First-principles data

| Formula | System | Functional | Shortest adsorbate–surface N–Pd distance [Å] | Largest Δd(N-H) on adsorption [Å] | Largest N-N bond length change upon adsorption [Å] |
|---|---|---|---|---|---|
| N$_2$H$_4$ adsorbed on the bare (111) facet of Pd | coverage 0.95 per nm², intact | r2SCAN+rVV10 | 2.09 | 0.012 | 0.009 |